a Fd-3m MgAl2O4(110)/P4_2/mnm SnO2(100) heterostructure was studied in r²SCAN+rVV10 with HSE06 band edges, where its E_v(MgAl2O4) - E_v(SnO2) equals 0.684 eV and its E_c(MgAl2O4) - E_c(SnO2) equals 5.10 eV.
a R-3 ScCl3(0001)/P6_3/mmc MoSe2(0001) heterostructure was studied in r²SCAN+rVV10 with HSE06 band edges, where its E_v(ScCl3) - E_v(MoSe2) equals -3.58 eV and its E_c(ScCl3) - E_c(MoSe2) equals 0.172 eV.
Within r²SCAN+rVV10 with HSE06 band edges, an I-42d MgGeP2(001)/Fm-3m CaTe(100) heterostructure is found to have an E_v(MgGeP2) - E_v(CaTe) of 0.136 eV and an E_c(MgGeP2) - E_c(CaTe) of 0.197 eV.
Within r²SCAN+rVV10 with HSE06 band edges, a Fm-3m CaSe(100)/I-42m Cu2ZnSiTe4(001) heterostructure is found to have an E_v(CaSe) - E_v(Cu2ZnSiTe4) of -1.09 eV and an E_c(CaSe) - E_c(Cu2ZnSiTe4) of 0.879 eV.
Within r²SCAN+rVV10 with HSE06 band edges, a Fm-3m MgO(100)/P3_121 Te(10-10) heterostructure is found to have an E_v(MgO) - E_v(Te) of -1.79 eV and an E_c(MgO) - E_c(Te) of 4.49 eV.
I-42d MgGeP2(001) on P63/mmc WSe2(0001) was studied in r²SCAN+rVV10 with HSE06 band edges, where its E_v(MgGeP2) - E_v(WSe2) equals -0.161 eV and its E_c(MgGeP2) - E_c(WSe2) equals 0.509 eV.
a P6_3/mmc MoS2(0001)/Pna2_1 BeSiN2(100) heterostructure was studied in r²SCAN+rVV10 with HSE06 band edges, where its E_v(MoS2) - E_v(BeSiN2) equals 1.59 eV and its E_c(MoS2) - E_c(BeSiN2) equals -3.47 eV.
a Fm-3m LuN(100)/Fd-3m Si(100) heterostructure was studied in r²SCAN+rVV10 with HSE06 band edges, where its E_v(LuN) - E_v(Si) equals -0.897 eV and its E_c(LuN) - E_c(Si) equals -0.949 eV.
Within r²SCAN+rVV10 with HSE06 band edges, a Pnma LaScO3(100)/Fd-3m Ge(110) heterostructure is found to have an E_v(LaScO3) - E_v(Ge) of -3.93 eV and an E_c(LaScO3) - E_c(Ge) of 1.24 eV.
a F-43m CdS(110)/P6_3/mmc AgCoO2(10-10) heterostructure was studied in r²SCAN+rVV10 with HSE06 band edges, where its E_v(CdS) - E_v(AgCoO2) equals -0.239 eV and its E_c(CdS) - E_c(AgCoO2) equals -0.924 eV.
a Fd-3m Ge(110)/Pnnm RuSb2(110) heterostructure was studied in r²SCAN+rVV10 with HSE06 band edges, where its E_v(Ge) - E_v(RuSb2) equals 0.653 eV and its E_c(Ge) - E_c(RuSb2) equals 0.803 eV.
Within r²SCAN+rVV10 with HSE06 band edges, a Fm-3m GeTe(100)/P-31m CdAs2O6(10-10) heterostructure, fit 2 is found to have an E_v(GeTe) - E_v(CdAs2O6) of 4.87 eV and an E_c(GeTe) - E_c(CdAs2O6) of 0.931 eV.